Computed values

| formula | symmetry | theory | remark | result |
|---|---|---|---|---|
| Sr5ZrTi4O15 | R-3m | r²SCAN | has imaginary modes | minimum phonon frequency (negative if imaginary) -107 cm-1; upper limit of the phonon spectrum 870 cm-1 |
| CuSeF6 | P-1 | r²SCAN | has imaginary modes | minimum phonon frequency (negative if imaginary) -337 cm-1; upper limit of the phonon spectrum 568 cm-1; maximum longitudinal phonon frequency at the Gamma point 568 cm-1 |
| 6H-perovskite Ba3NdRu2O9 | P63/mmc | r²SCAN | has imaginary modes | minimum phonon frequency (negative if imaginary) -40 cm-1; upper limit of the phonon spectrum 793 cm-1 |
| Sc3MoO7 | C2221 | r2SCAN+U | has imaginary modes | minimum phonon frequency (negative if imaginary) -339 cm-1; upper limit of the phonon spectrum 885 cm-1; maximum longitudinal phonon frequency at the Gamma point 885 cm-1 |
| Na4SrSi3O9 | R32 | r²SCAN | has imaginary modes | minimum phonon frequency (negative if imaginary) -87 cm-1; upper limit of the phonon spectrum 1137 cm-1; maximum longitudinal phonon frequency at the Gamma point 1137 cm-1 |
| ZrW2O8 (zirconium tungstate) | P-3m1 | r2SCAN+rVV10 | has imaginary modes | minimum phonon frequency (negative if imaginary) -39 cm-1; upper limit of the phonon spectrum 1048 cm-1 |
| Rb3NiO2 | P42/mnm | r2SCAN+rVV10 | has imaginary modes | minimum phonon frequency (negative if imaginary) -17 cm-1; upper limit of the phonon spectrum 711 cm-1; maximum longitudinal phonon frequency at the Gamma point 707 cm-1 |
| CaZnF5 | C2/c | r²SCAN | has imaginary modes | minimum phonon frequency (negative if imaginary) -38 cm-1 |